Compound  Symmetry  Case  Theory  Remark  Result
Cd2MgZnO4  P-4m2  1 + 1 superlattice  MACE-MPA-0 (machine-learned potential)  -  shear modulus (VRH average) 28.28 GPa; E_VRH 77.69 GPa; elastic constant C11 157.0 GPa; elastic constant C12 56.13 GPa; elastic constant C13 92.77 GPa; elastic constant C33 124.4 GPa
C (carbon)  -  two-dimensional (2D) nanosheet, untwisted bilayer, C facing a hollow of the other layer  DFT-LDA  -  bilayer E_bind per unit area 0.151 J/m²
bulk Janus 3R-MoSSe  -  -  LAK  -  hole conductivity effective mass (directional harmonic mean) 0.718 mₑ
InAlGaN₃ (indium aluminum gallium nitride)  Pmm2, orthorhombic  periodic 1/1 multilayer  PBEsol+D3(BJ)  doubtful: it includes the strain energy of another functional's geometry  E_form -0.68 eV atom⁻¹
MoWSi₂C₄  P3m1, trigonal  periodic 1/1 multilayer  DFT (PBEsol)  -  ρ_calc 6.914 g/cm3; mean nearest-neighbor separation 1.927 Å; lattice constant a 3.090 Å; c lattice constant 11.15 Å; W–neighbour distance averaged over the 4 closest atoms 2.045 Å; Mo–neighbour distance averaged over the 4 closest atoms 2.042 Å
HfCo₂Si (hafnium cobalt silicide)  P4/mmm, tetragonal  -  DFT-LDA  -  DOS within ~0.4 eV of EF 0.675 states/eV per atom
WSTe  -  two-dimensional (2D) nanosheet, parallel-stacked bilayer, S on top of Te  DFT-LDA  doubtful  electron affinity 3.33 eV
SnTe₂ (tin ditelluride)  -  two-dimensional (2D) nanosheet, 180°-twisted bilayer, Te-on-Sn stacking  RPBE+D3  -  bilayer E_bind per unit area 0.309 J/m²
SnSeTe  -  two-dimensional (2D) nanosheet  r²SCAN+D3(BJ)  doubtful  WF 5.46 eV
HfZrCN  P3m1, trigonal  periodic 1/1 multilayer  PET-MAD-S 1.6 (machine-learned potential)  -  shear modulus (VRH average) 141.2 GPa; E_VRH 349.5 GPa; highest Γ-point phonon frequency of the simulation cell 690.4 cm-1; ν (Hill average) 0.237; longitudinal wave speed cL in a polycrystal 6.403 km/s; transverse wave speed cT in a polycrystalline solid 3.758 km/s
CsK3Hg4Sb4  P2/m  -  DFT (PBE)  -  calculated bandgap energy 0.00 eV
MnCoAs₄ (manganese cobalt arsenide)  P2/m, monoclinic  -  DFT (PBEsol)  -  As–neighbour distance averaged over the 4 closest atoms 2.397 Å
Fe₄Co₂AgAu intermetallic  Pmmm, orthorhombic  periodic 1/1 multilayer  PET-OMat-S (machine-learned potential)  -  shear modulus (VRH average) 48.95 GPa; E_VRH 128.6 GPa
PtSe₂ (platinum diselenide)  -  two-dimensional (2D) nanosheet, bilayer, one layer rotated by 180°, Se over deeper-lying Se  HSEsol  doubtful  VBM depth below vacuum 5.43 eV
VS₂ (vanadium disulfide)  -  two-dimensional (2D) nanosheet, bilayer, one layer rotated by 180°, S directly above S  DFT (PBEsol)  -  net magnetic moment μ 0.19 μB/atom
Sc2ZrAs2SeS  Pmm2  2 + 2 superlattice  DFT (PBEsol)  -  ρ_calc 4.925 g/cm3; mean nearest-neighbor separation 2.619 Å; lattice constant a 5.267 Å; lattice constant b 5.301 Å; c lattice constant 10.68 Å; S–neighbour distance averaged over the 4 closest atoms 2.618 Å
Hf3ZrSi2N2  Pm  -  LAK  doubtful: it includes the strain energy of another functional's geometry  E_form -1.03 eV atom⁻¹
In₂Al₂P₂BiSb  Pm, monoclinic  periodic 3/3 multilayer  DFT (PBEsol)  -  calculated bandgap energy 0.00 eV
PbBr2  -  sheet, two layers, parallel, Br over a deeper Br  HSE06@PBE  -  VBM depth below vacuum 7.48 eV
WSeTe  -  two-dimensional (2D) nanosheet, 180°-twisted bilayer, Te-on-Se stacking  rev-vdW-DF2  -  calculated lowest direct bandgap 0.919 eV
Li2TaSbS6  R3  1 + 1 superlattice  PET-OMat-S (machine-learned potential)  -  highest Γ-point phonon frequency of the simulation cell 379.5 cm-1
TaNbRe2  C2/m  -  DFT (PBE)  doubtful: it includes the strain energy of another functional's geometry  E_form -0.17 eV atom⁻¹
TiNbSiGe  Pmm2, orthorhombic  -  DFT (PBE)  -  calculated bandgap energy 0.00 eV
Li₂TaNbO₆ (lithium tantalum niobium oxide)  R3, rhombohedral  periodic 1/1 multilayer  PET-OMat-S (machine-learned potential)  -  cell volume per atom 10.9 Å^3/atom